{"formula": "CuGe2PdSr", "sg": "I-4m2, No. 119", "xc": "DFT (PBEsol)", "formation energy from the elements [eV per atom]": -0.56}
{"formula": "La3Rh2CuIn3", "sg": "P-62m", "xc": "r2SCAN+SOC", "formation energy from the elements [eV per atom]": -0.72}
{"formula": "C4GePb3Si4Sn4", "sg": "C2, No. 5", "xc": "DFT (PBEsol)", "remark": "doubtful: it relaxed to a cell whose proportions differ from the given one's by over 8%", "formation energy from the elements [eV per atom]": 0.55}
{"formula": "CaBi2O4", "sg": "C2/m", "xc": "mBEEF", "formation energy from the elements [eV per atom]": -1.85}
{"formula": "RhAl4Ge", "sg": "I41/amd", "xc": "r2SCAN meta-GGA", "formation energy from the elements [eV per atom]": -0.47}
{"formula": "AlSi2Zr2", "sg": "C2/c, No. 15", "xc": "r2SCAN meta-GGA", "formation energy from the elements [eV per atom]": -0.78}
{"formula": "HfIrNb2O8", "sg": "Cmmm, No. 65", "xc": "MACE-MPA-0 (machine-learned potential)", "formation energy from the elements [eV per atom]": -2.48}
{"formula": "Co5Rh3Ru2", "sg": "P3m1, No. 156", "xc": "HSE06 hybrid DFT", "formation energy from the elements [eV per atom]": -0.04}
{"formula": "ordered WSe0.5Te1.5", "sg": "Pmc2_1, No. 26", "case": "nanosheet, 1 layer", "xc": "PET-MAD-S 1.6 (machine-learned potential)", "remark": "doubtful: it includes the strain energy of another functional's geometry", "formation energy from the elements [eV per atom]": -0.19}
{"formula": "Ca6Sn2O", "sg": "P-3m1", "xc": "r2SCAN+D3(BJ)-ATM", "formation energy from the elements [eV per atom]": -1.24}
{"formula": "MnPtS4", "sg": "P2/m, No. 10", "xc": "r2SCAN meta-GGA", "remark": "doubtful: it includes the strain energy of another functional's geometry", "formation energy from the elements [eV per atom]": -0.60}
{"formula": "Si8Ti7V", "sg": "Pmmm, No. 47", "xc": "optB86b-vdW", "remark": "doubtful: it includes the strain energy of another functional's geometry", "formation energy from the elements [eV per atom]": -0.51}
{"formula": "BCNb", "sg": "P-6m2, No. 187", "xc": "DFT-LDA", "remark": "doubtful: it includes the strain energy of another functional's geometry", "formation energy from the elements [eV per atom]": -0.24}
{"formula": "Pd3V", "sg": "Pm-3m, No. 221", "xc": "OFR2", "remark": "doubtful: it includes the strain energy of another functional's geometry", "formation energy from the elements [eV per atom]": -0.24}
{"formula": "Sr2Au4ZnAl3", "sg": "P-4m2", "xc": "PET-OMat-S (machine-learned potential)", "formation energy from the elements [eV per atom]": -0.62}
{"formula": "AlAs2In3NP", "sg": "Pmm2, No. 25", "xc": "revTPSS", "remark": "doubtful: it includes the strain energy of another functional's geometry", "formation energy from the elements [eV per atom]": -0.11}
{"formula": "cubic BiRb3", "xc": "DFT (PBEsol)", "formation energy from the elements [eV per atom]": -0.33}
{"formula": "ordered Sc2PSe0.25S0.75", "sg": "Fmm2, No. 42", "xc": "HSE06 hybrid DFT", "formation energy from the elements [eV per atom]": -1.91}
{"formula": "AlCo8Ni6Ru", "sg": "I4/mmm, No. 139", "xc": "DFT-LDA", "remark": "doubtful: it includes the strain energy of another functional's geometry", "formation energy from the elements [eV per atom]": -0.03}
{"formula": "Sc4RhNi2", "sg": "R-3m", "xc": "DFT-LDA", "remark": "doubtful: it includes the strain energy of another functional's geometry", "formation energy from the elements [eV per atom]": -0.54}
{"formula": "IrLaLu5Te2", "sg": "Amm2, No. 38", "xc": "MACE-MPA-0 (machine-learned potential)", "formation energy from the elements [eV per atom]": -0.82}
{"formula": "BaPb4TeS4", "sg": "Imm2", "xc": "r2SCAN meta-GGA", "formation energy from the elements [eV per atom]": -0.96}
{"formula": "Mn5B2Ga", "sg": "I4/mcm", "xc": "PET-OMat-S (machine-learned potential)", "formation energy from the elements [eV per atom]": -0.29}
{"formula": "Mg2NiTe3", "sg": "P6322", "xc": "DFT (PBEsol)", "remark": "not the ground state; doubtful", "formation energy from the elements [eV per atom]": -0.44}